DFT results

| compound | space group | case | experimental value | functional | remark | result |
|---|---|---|---|---|---|---|
| trigonal HfTiBr6 | P-31m | - | - | DFT-LDA | doubtful: the k-mesh, or the interpolation on it, may be too coarse | spin polarisation near the Fermi level 50.61 %; largest spin moment on one atom 0.528 μB |
| rhombohedral Ru2Pt3 | R-3m | - | - | GGA-PBEsol | - | density of states within about 0.4 eV of the Fermi level 1.039 states/eV per atom |
| orthorhombic MoWCr2Ni2 | Pmma | 2 + 2 superlattice | - | r²SCAN-L | - | density of states within about 0.4 eV of the Fermi level 1.149 states/eV per atom |
| trigonal Mg2ZnAs2 | P3m1 | - | - | r²SCAN+D3(BJ) | - | volume 20 Å³ per atom |
| LaFI2 | - | sheet | - | HSE06+D3 | - | lattice constant a 4.288 Å; mean distance to the nearest neighbour 2.900 Å; height between the outermost atoms 4.440 Å |
| monoclinic BaCaZn2Bi2H2 | Pm | 2 + 2 superlattice | - | PET-OMAD-S+D3(BJ) (machine-learned potential) | - | volume 21 Å³ per atom |
| rhombohedral Ti2Zn3Rh3 | R-3m | 1 + 1 superlattice | - | PET-OMat-S (machine-learned potential) | - | shear modulus (Hill average) 63.95 GPa; Young's modulus (Hill average) 170.0 GPa; Poisson's ratio (Hill average) 0.329; longitudinal speed of sound in a polycrystal 5.398 km/s; transverse speed of sound in a polycrystal 2.724 km/s; elastic Debye temperature 373.2 K |
| trigonal ZrNbC | P3m1 | 1 + 1 superlattice | - | r²SCAN | - | density 7.022 g/cm³; mean distance to the nearest neighbour 2.238 Å; lattice constant a 3.214 Å; lattice constant c 5.185 Å; mean distance from Nb to its 3 nearest neighbours 2.203 Å; mean distance from Zr to its 3 nearest neighbours 2.309 Å |
| Sr2Ag2Bi2Se3S3 | Pm | 1 + 1 superlattice | - | DFT-LDA | - | mean electron mass 0.26 electron masses |
| Mg2Zn2S2SeTe | Pm | 2 + 2 superlattice | - | r²SCAN | - | volume 24 Å³ per atom |
| hexagonal SnZnTe2 | P63mc | - | - | rev-vdW-DF2 | - | energy of formation -0.2 eV per atom |
| HfSSe | - | 2D sheet, two layers, turned 180°, Se over S | - | DFT-LDA | doubtful | electron affinity 5.3 eV |
| D022 titanium trialuminide | I4/mmm | - | - | SCAN | - | density of states within about 0.4 eV of the Fermi level 0.439 states/eV per atom |
| monoclinic MnFeCo2Ge2 | P21/c | 2 + 2 superlattice | - | MACE-MPA-0 (machine-learned potential) | - | volume 13 Å³ per atom |
| tetragonal LaCePt8 | P4/nmm | 2 + 2 superlattice | - | GGA-PBEsol | - | energy of formation -0.5 eV per atom |
| orthorhombic PbSn2S2Se | Cmc21 | - | - | r²SCAN | - | energy of formation -0.5 eV per atom |
| monoclinic Ru2P2SeS | Pc | 2 + 2 superlattice | - | SevenNet-l3i5 (machine-learned potential) | - | shear modulus (Hill average) 62.93 GPa; Young's modulus (Hill average) 165.6 GPa; highest zone-centre vibration of the computed cell 405.3 cm⁻¹; Poisson's ratio (Hill average) 0.316; longitudinal speed of sound in a polycrystal 5.995 km/s; transverse speed of sound in a polycrystal 3.111 km/s |
| tetragonal TiIr2Cu | P4/mmm | - | - | GGA-PBEsol | doubtful: the average over energy may be far from the value at the Fermi level itself, and can even change the other way | density of states within about 0.4 eV of the Fermi level 0.706 states/eV per atom |
| tetragonal ErVS4 | I41/amd | - | - | r²SCAN | - | energy of formation -1.3 eV per atom |
| tetragonal SnGeO4 | I-4m2 | - | - | SevenNet-l3i5 (machine-learned potential) | - | volume 13 Å³ per atom |
| monoclinic BaLaCuSe3 | P21/m | - | - | GGA-PBEsol | - | mean electron mass 0.59 electron masses |
| BaMgO4 | C2 | - | - | HSE | - | energy of formation -1.6 eV per atom |
| zinc-blende SiGe | F-43m | - | Si0.5Ge0.5 (alloy, amorphous): optical gap 1.45 eV (film, hydrogenated a-Si,Ge:H, about 50 at.% Ge, glow discharge, Tauc plot) | WC | - | calculated band gap 0.5 eV |
| rhombohedral CoPdMnNi | R-3m | 4 + 4 superlattice | - | SevenNet-l3i5 (machine-learned potential) | - | energy of formation 0.1 eV per atom |